DFT (PBEsol) run on beta-aluminum fluoride, neutral missing aluminum atom (site 2 of 2), fluorine-rich, 24 atoms/cell (remark: doubtful: it includes the strain energy of another functional's geometry) finished: formation energy = 3.65 eV
PET-OMAD-S (machine-learned potential) run on NbWS4, neutral missing sulfur atom (next to 2 Nb and 1 W) in a sheet, 36-atom simulation cell, with respect to the elemental phases finished: formation energy = 2.99 eV